DFT results

Crystal	System	Theory	Remark	Shortest cell edge in the pseudocubic setting [Å]	Intermediate-length cell edge in the pseudocubic setting [Å]	Longest pseudocubic lattice parameter [Å]
antipolar orthorhombic (Pbca) ZrO$_2$ doped with 6.25 cat.% Sr, charge-compensated by oxygen vacancies on 3.12% of the O sites	clamped to the polar phase's (111) plane at 0% biaxial strain, in its own lowest orientation, one quasi-random Zr30Sr2O62 cell	DFT-PBEsol	not checked against measurements	5.041	5.159	5.265
tetragonal (P42/nmc) Hf0.5Zr0.5O2 with Zn on 3.12% of the cation sites and compensating vacancies on 1.56% of the O sites	clamped to the polar phase's (111) plane at +2% biaxial strain, in its own lowest orientation, one quasi-random Zr16Hf15ZnO63 cell	DFT (LDA)	not checked against measurements; the tetragonal cell is distorted, and is tetragonal only on average	5.043	5.060	5.148
Al-doped m-Hf$_{0.25}$Zr$_{0.75}$O$_2$ (P21/c), 12.5 cat% Al, with 3.12% compensating O vacancies	stress-free, one quasi-random Zr21Hf7Al4O62 cell	DFT-HSE06	not checked against measurements	5.077	5.150	5.269
Pca2₁ HfO$_2$ with 12.5% Ce on the cation sites	clamped to the polar phase's (111) plane at -2% biaxial strain, in its own lowest orientation, one quasi-random Hf28Ce4O64 cell	DFT (LDA)	not checked against measurements	5.011	5.034	5.168
aluminum-doped Hf$_{0.5}$Zr$_{0.5}$O$_2$ in the polar Pca2_1 phase, Al on 12.5% of cation sites with compensating V_O on 3.12% of O sites	clamped to the polar phase's (001) plane at 0% biaxial strain, in its own lowest orientation, one quasi-random Hf14Zr14Al4O62 cell	r2SCAN+rVV10	not checked against measurements; the best-oriented polar phase is strongly distorted	4.997	5.032	5.228
antipolar orthorhombic (Pbca) Hf0.5Zr0.5O2 with Ca on 6.25% of the cation sites and Ta on 12.5% of the cation sites	stress-free, one quasi-random Hf13Zr13Ta4Ca2O64 cell	r2SCAN+rVV10	not checked against measurements	5.008	5.068	5.238
antipolar orthorhombic (Pbca) ZrO$_2$ doped with 6.25 cat.% Er, charge-compensated by oxygen vacancies on 1.56% of the O sites	clamped to the polar phase's (111) plane at -2% biaxial strain, in its own lowest orientation, one quasi-random Zr30Er2O63 cell	DFT (LDA)	not checked against measurements	4.968	5.025	5.178
antipolar orthorhombic (Pbca) HfO2 with In on 6.25% of the cation sites and compensating vacancies on 1.56% of the O sites	clamped to the polar phase's (001) plane at -2% biaxial strain, in its own lowest orientation, one quasi-random Hf30In2O63 cell	r2SCAN+rVV10	not checked against measurements	4.928	5.127	5.234
polar Pca2₁ HfO$_2$ with cation-site fractions of 6.25% Al and 6.25% Ta	clamped to the polar phase's (001) plane at 0% biaxial strain, in its own lowest orientation, one quasi-random Hf28Al2Ta2O64 cell	r2SCAN+rVV10	not checked against measurements	4.979	5.022	5.233
(Ge, Ce) co-doped monoclinic ZrO$_2$ (P21/c) with 3.12% Ge and 3.12% Ce on the cation sites	stress-free, one quasi-random Zr30GeCeO64 cell	r2SCAN+rVV10	not checked against measurements	5.146	5.193	5.349
barium-doped Hf$_{0.5}$Zr$_{0.5}$O$_2$ in the polar Pca2_1 phase, Ba on 3.12% of cation sites with compensating V_O on 1.56% of O sites	clamped to the polar phase's (111) plane at -3% biaxial strain, in its own lowest orientation, one quasi-random Zr16Hf15BaO63 cell	DFT-PBEsol	not checked against measurements	4.988	5.030	5.193
Hf$_{0.75}$Zr$_{0.25}$O$_2$ in the tetragonal P42/nmc structure with Y replacing 12.5% of the cations, charge-balanced by vacancies on 3.12% of the O sites	stress-free, one quasi-random Hf21Zr7Y4O62 cell	r2SCAN+rVV10	-	5.100	5.101	5.132